{"formula": "K3ScTa2O9", "sg": "P-3m1", "xc": "mBEEF", "remark": "doubtful: it includes the strain energy of another functional's geometry", "formation energy [eV per atom]": -2.64}
{"formula": "(110) Mo2Nb2CN3 surface", "sg": "P2/m", "case": "7.6 Å thick film", "xc": "HSE06 hybrid DFT", "density of electronic states g(E) within roughly 0.2 eV on either side of the Fermi level [states/eV per atom]": 0.339}